| Compound | Symmetry | System | Functional | Remark | Result |
|---|---|---|---|---|---|
| tetradymite (Bi$_2$Te$_2$S) | - | two-dimensional crystal, 2 layers | r2SCAN+D3(BJ) | - | E$_{vac}$ − E$_{CBM}$ 4.50 eV |
| AgTaS3 | Pnma | (001) surface, 18.4 Å film | HSE06@PBE | - | calculated E$_g$ 1.42 eV |
| In2Ga2SSe3 | P3m1 | neutral Se vacancy (site 3 of 3), 32-atom cell | PBE+D3(BJ) | - | average outward breathing displacement of the defect's nearest neighbours -0.150 Å; largest displacement of a host atom 0.151 Å |
| monoclinic Cs$_4$TeSe$_5$ | Cm | - | revPBE | doubtful: it includes the strain energy of another functional's geometry | energy of mixing ΔE$_{mix}$ (reference states: Cs$_2$Te$_3$ and Cs$_2$Se$_3$, both in space group Cc) -20.18 meV/atom |
| tetragonal chromium disulfide | I$\bar{4}$2d | - | PBE | - | atomic volume 24.5 Å³/atom |
| zinc-blende gadolinium(II) oxide | - | (110) surface, 5.7 Å film | PBE | not the ground state | magnetic moment per atom 3.56 μB per atom |
| monoclinic BiSbSeTe$_2$ | C2/m | Br$_{\mathrm{Te}}$ center (next to 1 Bi and 2 Sb), 12.5% Br | r2SCAN+D3(BJ) | - | lattice parameter a 20.42 Å; unit cell dimension b 4.322 Å; c 7.347 Å; mean dopant–neighbour distance over the 3 closest atoms 3.078 Å; per-atom volume change ΔV/V$_0$ 0.704 % |
| orthorhombic Hf$_2$ZrCN$_2$ | Imm2 | (010) surface, 4.6 Å film | WC | doubtful: it includes the strain energy of another functional's geometry | surface energy 1.98 J/m² |